Computed values

We ran r²SCAN on a neutral nitrogen interstitial (N_i) in Ta4Nb2C3 [P31m] (27 atoms/cell) and found that its maximum host-atom displacement Δr_max is 0.155 Å.
When the neutral titanium vacancy (V_Ti) (site 2 of 2) in ZrTi2SnS8 [P3m1] (36 atoms/cell) is calculated with r2SCAN+D3(BJ) (remark: doubtful: the cells may differ in a second way, such as a distortion that only some of them made, so their differences needn't come from the stated change), the maximum host-atom displacement Δr_max is 1.140 Å.
When a neutral Li interstitial in BaLaAuTe3 [P21/m] (24-atom cell) is calculated with GGA-PBEsol, the maximum host-atom displacement Δr_max is 2.271 Å.
When neutral interstitial tin (Sn_i) in Ba2RuSnO6 [Fm-3m] (30 atoms/cell) is calculated with GGA-PBEsol, the maximum host-atom displacement Δr_max is 1.429 Å.